Calculated properties

crystal & space group & functional & low-frequency dielectric constant \\
\hline
MgFeVMo3O14 & P21 & r2SCAN+U, with HSE06's ε∞ & 8.9 \\
DyTiO$_{3}$Cl & No. 12 & DFT-HSE06 & 18.5 \\
SrLaFeSnO$_{6}$ & No. 7 & r2SCAN+U, with HSE06's ε∞ & 23.1 \\
Ba$_{2}$MnO$_{3}$ & No. 15 & r2SCAN+U, with HSE06's ε∞ & 18.1 \\